Simulation summary

CuAu-I ordered As2GaIn (P-4m2), under biaxial strain of +0.75% in the (001) plane by PET-MAD-S 1.6 (machine-learned potential) => strain energy Es 0.751 meV atom⁻¹, average in-plane stress (tensile positive) 0.622 GPa
HfNW (Cm), +1.12% [100]/[001] shear strain by PET-MAD-S 1.6 (machine-learned potential) => strain energy Es 0.660 meV atom⁻¹, τ_shear 1.453 GPa
Bi2GeSb2Se7 (P3m1), ε_biax = +1% in the (0001) plane, all other strains zero by LDA => strain energy Es 2.037 meV atom⁻¹, average in-plane stress (tensile positive) 1.264 GPa
MgSSeZn (P3m1), under biaxial strain of +3% in the (0001) plane by r²SCAN => strain energy Es 13.00 meV atom⁻¹, average in-plane stress (tensile positive) 2.981 GPa
ZrSiO4 (zirconium(IV) silicate) (I4_1/amd), uniaxial [001] strain of +1.5% by PET-OMat-S (machine-learned potential) => strain energy Es 2.580 meV atom⁻¹, applied uniaxial stress (σ > 0 for tension) 4.848 GPa
WMo2 (P-3m1), +2.4% uniaxial strain along [0001] by PET-OMAD-S (machine-learned potential) => strain energy Es 6.321 meV atom⁻¹, applied uniaxial stress (σ > 0 for tension) 5.258 GPa
C3GeSi3Sn (P3m1), under biaxial strain of -1.5% in the (0001) plane by PET-OMAD-S (machine-learned potential) => strain energy Es 5.128 meV atom⁻¹, average in-plane stress (tensile positive) -3.875 GPa
Ti3Pt3GeSi2 (P-62m), +1% biaxial strain in the (0001) plane by PBEsol => strain energy Es 2.606 meV atom⁻¹, average in-plane stress (tensile positive) 2.970 GPa
Al6InN8Sc (R-3m), under biaxial strain of +2% in the (0001) plane by PET-OMAD-S+D3(BJ) (machine-learned potential) => strain energy Es 13.93 meV atom⁻¹, average in-plane stress (tensile positive) 11.91 GPa
ilmenite-type nickel titanium trioxide, under biaxial strain of -2.4% in the (0001) plane by PET-OMat-S (machine-learned potential) => strain energy Es 14.24 meV atom⁻¹, average in-plane stress (tensile positive) -9.480 GPa
Au7Cu3 (C2), under biaxial strain of -1.5% in the (100) plane by EAM (force field) => strain energy Es 3.164 meV atom⁻¹, average in-plane stress (tensile positive) -2.301 GPa
Sr2ZnWO6 (P21/c), -2% biaxial strain in the (001) plane by LDA (remark: doubtful) => strain energy Es 6.603 meV atom⁻¹
BFe2Sb (P2_1), ε_biax = +2.25% in the (001) plane, all other strains zero by MACE-MPA-0 (machine-learned potential) => strain energy Es 10.68 meV atom⁻¹, average in-plane stress (tensile positive) 5.233 GPa
Al3InO6 (R3), ε_biax = +2.4% in the (0001) plane, all other strains zero by PBEsol (remark: doubtful) => strain energy Es 17.53 meV atom⁻¹
Al3As4Ga (P-43m), ε_biax = -2.25% in the (111) plane, all other strains zero by PBE+D3(BJ) => strain energy Es 13.94 meV atom⁻¹, average in-plane stress (tensile positive) -4.416 GPa
Ga8P3As3Sb2 (Pm), +3.6% shear strain between [001] and [010] by GFN1-xTB (tight binding) => strain energy Es 2.210 meV atom⁻¹, τ_shear 0.801 GPa
Se8SnTi3, 2D slab, biaxially strained in plane by +2% by CHGNet 0.3.0 (machine-learned potential) => strain energy Es 3.491 meV atom⁻¹, average in-plane stress σ2D (+ tensile, − compressive) 0.568 N/m
AlAsInP (Pmm2), +1% [001] uniaxial strain, lateral dimensions fixed by PBEsol => strain energy Es 0.711 meV atom⁻¹, applied uniaxial stress (σ > 0 for tension) 0.974 GPa
BiLaOS2, 2D slab, biaxially strained in plane by +3% by PET-MAD-S 1.6+D3(BJ) (machine-learned potential) => strain energy Es 17.57 meV atom⁻¹, average in-plane stress σ2D (+ tensile, − compressive) 5.425 N/m
Co7Fe (P-6m2), under biaxial strain of +0.8% in the (0001) plane by SevenNet-l3i5 (machine-learned potential) => strain energy Es 1.185 meV atom⁻¹, average in-plane stress (tensile positive) 2.235 GPa
CHfMoN (P3m1), +4.5% [11-20]/[0001] shear strain by MACE-MPA-0 (machine-learned potential) (remark: doubtful: it relaxed to a cell whose proportions differ from the given one's by over 8%) => strain energy Es 7.556 meV atom⁻¹, τ_shear 4.912 GPa
GeSi2 (P3m1), uniaxial [0001] strain of -3% by GFN1-xTB (tight binding) => strain energy Es 8.488 meV atom⁻¹, applied uniaxial stress (σ > 0 for tension) -3.977 GPa
FeNiPt2 (P4/mmm), under biaxial strain of +3% in the (110) plane by EAM (force field) => strain energy Es 19.11 meV atom⁻¹, average in-plane stress (tensile positive) 8.086 GPa
Cu4HN (P-43m), under biaxial strain of +1.2% in the (001) plane by PBEsol => strain energy Es 0.374 meV atom⁻¹, average in-plane stress (tensile positive) 0.595 GPa
SnSi5 (Imm2), -3% biaxial strain in the (001) plane, other dimensions held by GFN1-xTB (tight binding) => strain energy Es 26.68 meV atom⁻¹, average in-plane stress (tensile positive) -6.538 GPa
Cu2InGaO4 (P-6m2), -0.75% uniaxial strain along [0001] by BLYP+D3(BJ) => strain energy Es 0.653 meV atom⁻¹, applied uniaxial stress (σ > 0 for tension) -2.168 GPa
CoTi (Pm-3m), under biaxial strain of -1.5% in the (001) plane by PET-OMat-S (machine-learned potential) => strain energy Es 3.640 meV atom⁻¹, average in-plane stress (tensile positive) -2.642 GPa
spinel CuIr2S4, under biaxial strain of -3% in the (001) plane by PET-OMAD-S (machine-learned potential) => strain energy Es 18.85 meV atom⁻¹, average in-plane stress (tensile positive) -6.267 GPa
Li4Cl3Br (Cmmm), -3% uniaxial strain along [100] by revPBE => strain energy Es 2.526 meV atom⁻¹, applied uniaxial stress (σ > 0 for tension) -1.415 GPa
thortveitite-type magnesium diarsenate, under biaxial strain of +3% in the (010) plane by PBEsol => strain energy Es 9.899 meV atom⁻¹, average in-plane stress (tensile positive) 4.432 GPa
Ge (germanium) (P4_32_12), uniaxial [110] strain of +1.5% by MACE-MPA-0 (machine-learned potential) => strain energy Es 1.320 meV atom⁻¹, applied uniaxial stress (σ > 0 for tension) 1.300 GPa
Fe3Ni4 (C2/m), ε_biax = -3% in the (100) plane, all other strains zero by EAM (force field) => strain energy Es 39.83 meV atom⁻¹, average in-plane stress (tensile positive) -22.25 GPa